According to PBE+D3(BJ), SeTaTe (#156) has a crystal density of 9.249 g/cc, a mean distance to the closest neighbouring atom of 2.675 Å, a cell length a of 3.524 Å, a c of 25.87 Å and an average nearest-neighbor distance at the 6-coordinate Ta site of 2.692 Å. According to GW (G0W0 from PBE), antifluorite disodium telluride has a theoretical minimum direct band gap of 3.359 eV.